At the DFT-PBEsol level, the chromium hafnium zirconium nitride Cr2HfZrN4 in R3m shows an electronic density of states near the Fermi level (within about 0.4 eV) of 0.424 states/eV per atom, a DOS spin polarization near E_F of 19.89 % and a largest atomic spin magnetic moment of 2.144 μ_B.

At the DFT (LDA) level, Zr3NiCu2Al3 intermetallic in P31m shows an electronic density of states near the Fermi level (within about 0.4 eV) of 0.602 states/eV per atom.

According to r2SCAN+SOC, Au8Ag3 intermetallic in C2/m has an electronic density of states near the Fermi level (within about 0.4 eV) of 0.273 states/eV per atom.

According to r2SCAN+D3(BJ), Mg2Sc2Ag3Zn intermetallic in P-4m2 has an electronic density of states near the Fermi level (within about 0.4 eV) of 0.535 states/eV per atom.

At the DFT-r2SCAN level, Nb10Sn7 in P-31m shows an electronic density of states near the Fermi level (within about 0.4 eV) of 0.603 states/eV per atom.

At the BEEF-vdW level, arsenic replacing tin in Ti3Sn intermetallic in Pm-3m (1 in 8) shows an electronic density of states near the Fermi level (within about 0.4 eV) of 1.483 states/eV per atom.

At the DFT (LDA) level, lithium replacing copper in copper indium antimonide Cu2In2Sb in C2/m (1 in 12) shows an electronic density of states near the Fermi level (within about 0.4 eV) of 0.352 states/eV per atom.

At the DFT-PBEsol level, carbon replacing boron (3-fold site) in niobium boride Nb3B4 in C2/m (1 in 20) shows an electronic density of states near the Fermi level (within about 0.4 eV) of 0.311 states/eV per atom.